DFT results

DFT-r2SCAN run on 6H-perovskite Ba3LaIr2O9 finished: volumetric mass density = 7.76 g/cm3